* hexagonal muriate of potash (space group P6_3/mmc, hexagonal): DFT (PBEsol) softest optical mode frequency at q = 0 (negative if unstable) 59.46 cm^-1
* vacancy-ordered double perovskite rubidium hexachlorostannate(IV) (space group Fm-3m, cubic): r2SCAN meta-GGA softest optical mode frequency at q = 0 (negative if unstable) 28.64 cm^-1, average high-frequency dielectric constant 2.738, static refractive index n(0) averaged over directions 1.655, optical anisotropy Δn (ne − no) 0.000; vs experiment: refractive index 1.658 (at 589 nm)
* orthorhombic Li2HgSiSe2Te2 (space group Fmm2, orthorhombic), +2.4% [010]/[100] shear strain: PET-MAD-S 1.6 (machine-learned potential) softest optical mode frequency at q = 0 (negative if unstable) 27.23 cm^-1
* tetragonal Ir2ZnAl (space group P4/mmm, tetragonal): rev-vdW-DF2 softest optical mode frequency at q = 0 (negative if unstable) 109.0 cm^-1
* tetragonal WMo2Pt (space group P4_2/mmc, tetragonal): EAM (force field) softest optical mode frequency at q = 0 (negative if unstable) 91.92 cm^-1
* tetragonal Cd2ZnSeTe2 (space group I-4m2, tetragonal), using the Hg2ZnSeTe2 cell parameters: r2SCAN meta-GGA softest optical mode frequency at q = 0 (negative if unstable) 41.35 cm^-1
* cubic MgYAuGa (space group F-43m, cubic), under uniaxial strain of +2% in the [110] direction: MACE-MPA-0 (machine-learned potential) softest optical mode frequency at q = 0 (negative if unstable) 72.73 cm^-1
* Al6As5Sb (space group P3m1): PET-OMat-S+D3(BJ) (machine-learned potential) softest optical mode frequency at q = 0 (negative if unstable) 37.80 cm^-1, isotropic average of the lattice thermal conductivity tensor at 300 K 27.02 W m-1 K-1, κph(300 K) perpendicular to the c axis 31.97 W m-1 K-1, κph ∥ c at 300 K 17.12 W m-1 K-1, mean κ_lat of the monoisotopic crystal at T = 300 K 27.14 W m-1 K-1
* WC-type tungsten mononitride, +1.8% [1-100]/[11-20] shear strain: HSE06 hybrid DFT softest optical mode frequency at q = 0 (negative if unstable) 482.2 cm^-1
* cubic TiPdNiGa (space group F-43m, cubic), using the TiPdNiAl cell parameters: HSE06 hybrid DFT softest optical mode frequency at q = 0 (negative if unstable) 84.51 cm^-1
* GaAlNSb (space group P-4m2): PET-OMat-S (machine-learned potential) softest optical mode frequency at q = 0 (negative if unstable) -41.70 cm^-1
* trigonal SrZrSeO6 (space group P312, trigonal), using the SrZrTeO6 cell parameters: r2SCAN meta-GGA softest optical mode frequency at q = 0 (negative if unstable) 98.10 cm^-1, average high-frequency dielectric constant 3.603, static refractive index n(0) averaged over directions 1.898, optical anisotropy Δn (ne − no) -0.299
* cubic Ti6PtAg (space group Pm-3, cubic): DFT (PBEsol) softest optical mode frequency at q = 0 (negative if unstable) 118.6 cm^-1, EPC constant λ 0.591, electron MFP at 300 K 2.769 nm
* tetragonal ScCuTe2 (space group P-42_1m, tetragonal): r²SCAN+D3(BJ) softest optical mode frequency at q = 0 (negative if unstable) 51.97 cm^-1
* beta-cristobalite SiO2 (space group I-42d), +4.5% shear strain between [110] and [001]: PET-OMat-S+D3(BJ) (machine-learned potential) softest optical mode frequency at q = 0 (negative if unstable) 140.0 cm^-1
* triclinic Al5Ge3 (space group P1, triclinic): DFT (PBEsol) softest optical mode frequency at q = 0 (negative if unstable) 53.15 cm^-1
* PbMgBiH (space group P4/nmm): SevenNet-l3i5 (machine-learned potential) softest optical mode frequency at q = 0 (negative if unstable) -594.6 cm^-1
* tetragonal YNiHgGe2 (space group I-4m2, tetragonal), (001) in-plane biaxial strain of +1.5%: HSE06 hybrid DFT softest optical mode frequency at q = 0 (negative if unstable) 16.20 cm^-1
* monoclinic BiTe2 (space group C2/m, monoclinic): r2SCAN meta-GGA softest optical mode frequency at q = 0 (negative if unstable) 27.75 cm^-1
* Na2SnGeCl6 (space group R3), -1.5% uniaxial strain along [1-100], other dimensions held: r2SCAN meta-GGA softest optical mode frequency at q = 0 (negative if unstable) 41.16 cm^-1, average high-frequency dielectric constant 2.872, static refractive index n(0) averaged over directions 1.695
* rhombohedral BaLiCuSi (space group R3m, rhombohedral): PET-MAD-S 1.6 (machine-learned potential) softest optical mode frequency at q = 0 (negative if unstable) 76.77 cm^-1
* orthorhombic Zn2GaNO2 (space group Cmc2_1, orthorhombic): PET-OMat-S (machine-learned potential) softest optical mode frequency at q = 0 (negative if unstable) 99.80 cm^-1, isotropic average of the lattice thermal conductivity tensor at 300 K 30.38 W m-1 K-1, mean κ_lat of the monoisotopic crystal at T = 300 K 32.10 W m-1 K-1
* trigonal SnMoS2Se2 (space group P3m1, trigonal): r²SCAN+rVV10 softest optical mode frequency at q = 0 (negative if unstable) 16.44 cm^-1
* monoclinic Li2MgGeS2Se2 (space group C2, monoclinic): DFT (PBEsol) softest optical mode frequency at q = 0 (negative if unstable) 76.58 cm^-1, average high-frequency dielectric constant 5.147, static refractive index n(0) averaged over directions 2.269